Within PBEsol, rhombohedral Ga<sub>2</sub>Al<sub>3</sub>N<sub>4</sub>P in R3m (remark: doubtful: it relaxed to a cell whose proportions differ from the given one's by over 8%) is found to have a density of states within about 0.4 eV of the Fermi level of 0.093 states/eV per atom.

Within PET-OMAD-S (machine-learned potential), tetragonal In<sub>8</sub>Sn in I4/mmm (remark: doubtful: it relaxed to a cell whose proportions differ from the given one's by over 8%) is found to have a shear modulus (Hill average) of 5.20 GPa, a Young's modulus (Hill average) of 14.99 GPa, an elastic constant C11 of 55.65 GPa, an elastic constant C12 of 28.85 GPa, an elastic constant C13 of 41.98 GPa and an elastic constant C33 of 43.82 GPa.

Neutral H in an interstitial position in triclinic Rh<sub>2</sub>Cu<sub>5</sub> in P-1 (28 atoms per supercell) was studied in r²SCAN, where its largest shift of a host atom equals 0.057 Å.

rhombohedral Na<sub>2</sub>LiTlCl<sub>6</sub> in R3 was studied in HSE06, where its calculated widest gap near the Fermi level equals 3.916 eV and its calculated gap between filled and empty levels equals 3.916 eV.

Within HISS, a (11-20)-oriented rhombohedral V<sub>3</sub>PO<sub>7</sub> surface in R3m (8.0 Å thin film) is found to have an ionization energy of 6.75 eV.

Within LDA, a neutral Sb vacancy in a sheet of SbAsO3 (30-atom cell) (remark: doubtful) is found to have an electron affinity of 5.93 eV.

a (110)-oriented cubic MnRhTe surface in F-43m (4.3 Å thin film) was studied in HSE06, where its density of states within about 0.2 eV of the Fermi level equals 0.396 states/eV per atom, its spin polarisation near the Fermi level equals 75.49 % and its largest spin moment on one atom equals 4.274 μB.

Bi substituting for Te (site 1 of 3) in MgTe in R3m (1 in 21) was studied in PBEsol, where its net spin moment of the cell equals 1 μB and its largest spin moment on one atom equals 0.283 μB.

monoclinic In<sub>2</sub>MnZr<sub>2</sub>Se<sub>6</sub> in C2/m was studied in r²SCAN, where its shortest distance between two atoms equals 2.702 Å.

a (11-20)-oriented rhombohedral K<sub>2</sub>Na<sub>2</sub>HgAs<sub>2</sub> surface in R-3m (13.3 Å thin film) was studied in MS0, where its ionization energy equals 3.27 eV.

Within r²SCAN50, Te substituting for As in Ga6N2P3As in P3m1 (1 in 4) (remark: doubtful: the k-mesh, or the interpolation on it, may be too coarse) is found to have a calculated widest gap near the Fermi level of 0.672 eV and a calculated gap between filled and empty levels of 0.000 eV.

Within r²SCAN+rVV10, Zn on the Cu site (next to 3 Ag and 9 Cu) in rhombohedral Ag<sub>3</sub>Cu<sub>2</sub> in R-3m (1 in every 16 substituted) is found to have a density of states within about 0.4 eV of the Fermi level of 0.286 states/eV per atom.

Within PBEsol+D3, a nanosheet of rhombohedral AsP in R-3m (1 monolayer) (remark: doubtful) is found to have an ionization energy of 5.55 eV.

Within PBEsol, Ni on the Ir site in tetragonal CaMnIrGe<sub>2</sub> in I-4m2 (doped with 20% nickel) is found to have a density of states within about 0.4 eV of the Fermi level of 0.522 states/eV per atom, a spin polarisation near the Fermi level of -15.74 %, a net spin moment of the cell of 12.62 μB and a largest spin moment on one atom of 2.623 μB.

Within TASK, tetragonal SrGaAlSe4 (100) in P4/nbm (thickness t = 3.8 Å) is found to have an ionization energy of 6.12 eV.

Within TPSS, a (010)-oriented monoclinic PbSnSSe surface in P2<sub>1</sub>/m (6.3 Å thin film) is found to have an electron affinity of 3.74 eV.

Within SCAN+rVV10, a neutral vacancy on the O sublattice (site 12 of 12) in triclinic MoO<sub>3</sub> in P1 (Mo-rich limit, 32-atom supercell) (remark: doubtful: it includes the strain energy of another functional's geometry) is found to have a formation energy of 0.23 eV.

Within optB88-vdW, a slab model of the (001) surface of AuBi (≈12-Å-thick layer) is found to have a calculated band gap of 0.00 eV.

A neutral In-on-Au antisite defect in tetragonal Ni<sub>2</sub>AuIn in P4/mmm (32-atom host supercell, chemical potentials taken from the elemental phases) was studied in AM05 (remark: doubtful: it includes the strain energy of another functional's geometry), where its formation energy equals 0.11 eV.

Within r²SCAN, rhombohedral ordered Cd<sub>0.25</sub>Zn<sub>0.75</sub>Se in R3m is found to have a lattice constant a of 4.078 Å and a lattice constant c of 40.32 Å.

A neutral vacancy on the I sublattice (site 3 of 3) in monoclinic Zn<sub>3</sub>SbI<sub>3</sub> in Pm (28 atoms per supercell) was studied in HSE06, where its calculated widest gap near the Fermi level equals 1.831 eV and its calculated gap between filled and empty levels equals 0.000 eV.

A neutral vacancy on the Te sublattice (4-fold site) in orthorhombic Sc<sub>3</sub>Te<sub>4</sub> in Cmmm (Sc-rich limit, 28-atom supercell) was studied in mBEEF (remark: doubtful: it includes the strain energy of another functional's geometry), where its formation energy equals 1.23 eV.

A neutral Ag vacancy (site 5 of 5) in Ag12Zn3Al in P4/mmm (32-atom cell) was studied in r²SCAN, where its mean outward shift of the defect site's first shell of neighbours equals -0.053 Å and its largest shift of a host atom equals 0.160 Å.

orthorhombic Ti<sub>2</sub>Ir<sub>13</sub>Rh in Amm2 (two solute atoms far from each other) was studied in PBEsol, where its density of states within about 0.4 eV of the Fermi level equals 0.770 states/eV per atom and its interaction energy of the pair (negative for attraction) equals 0.081 eV.

Within HSE06, hexagonal SrRh<sub>3</sub>Zn<sub>2</sub> in P6/mmm is found to have a bulk modulus of 120 GPa.

a (11-20)-oriented rhombohedral CoNi<sub>3</sub> surface in R-3m (7.3 Å thin film) was studied in r²SCAN, where its density of states within about 0.2 eV of the Fermi level equals 0.972 states/eV per atom, its spin polarisation near the Fermi level equals -68.29 % and its largest spin moment on one atom equals 2.103 μB.

Within PBEsol, a (110)-oriented orthorhombic Fe<sub>5</sub>Pt<sub>4</sub>Ni surface in Pmmm (8.6 Å thin film) is found to have a surface energy of 2.15 J/m2.

A neutral Zr vacancy (4-fold site) in LaZr2NbO8 in C2 (24-atom cell) was studied in r²SCAN, where its net spin moment of the cell equals 4 μB and its largest spin moment on one atom equals 0.587 μB.

Ti on the Hf site (site 1 of 3) in monoclinic Hf<sub>5</sub>C<sub>4</sub>N in C2/m (1 in every 15 substituted) was studied in optB88-vdW (remark: doubtful: it includes the strain energy of another functional's geometry), where its substitution energy equals 0.51 eV.

Within PBEsol, orthorhombic Sr<sub>5</sub>Au<sub>2</sub>Ga in Fmmm (remark: doubtful: it relaxed to a cell whose proportions differ from the given one's by over 8%) is found to have a density of states within about 0.4 eV of the Fermi level of 0.798 states/eV per atom.

Within AM05, triclinic MgNiZn<sub>11</sub> in P-1 is found to have a density of states within about 0.4 eV of the Fermi level of 0.308 states/eV per atom.

Within r²SCAN+rVV10, a (001)-oriented alpha-TeVO<sub>4</sub> surface in P2<sub>1</sub>/c (18.1 Å thin film) is found to have a net magnetic moment of 0.17 μB/atom.